## cubic tantalum(II) oxide (TaO) (Pm3̄m, #221)
r2SCAN results
shear modulus: 180 GPa
Young's modulus: 446 GPa

## hexagonal La₅Sn₃ (P6₃/mcm, #193)
r2SCAN results
shear modulus: 26 GPa
Young's modulus: 67 GPa

## Mo2O3 (Pbcn)
r2SCAN results
shear modulus: 133 GPa
Young's modulus: 344 GPa

## hexagonal Lu₃YN₄ (P6₃/mmc, #194)
r2SCAN results
shear modulus: 63 GPa
Young's modulus: 165 GPa

## K2Ti(OH)6 (R-3)
r2SCAN+rVV10 results
shear modulus: 22 GPa
Young's modulus: 57 GPa

## B2 CoGa
PBEsol results
shear modulus: 80 GPa
Young's modulus: 213 GPa

## cubic Li₂TaAl (F4̄3m, #216)
r2SCAN results
shear modulus: 36 GPa
Young's modulus: 92 GPa

## triclinic Li₂Ba₂(O₂)₃ (P1̄, #2)
r2SCAN results
shear modulus: 29 GPa
Young's modulus: 75 GPa

## La4Ir11 (P-3m1)
r2SCAN results
shear modulus: 56 GPa
Young's modulus: 154 GPa

## ScPtSn (F-43m)
r2SCAN results
shear modulus: 41 GPa
Young's modulus: 111 GPa

## monoclinic Ca₃ZnGe₃ (C2/m, #12)
r2SCAN results
shear modulus: 40 GPa
Young's modulus: 97 GPa

## orthorhombic Ba₄Sb₂O (Pcca, #54)
r2SCAN results
shear modulus: 14 GPa
Young's modulus: 36 GPa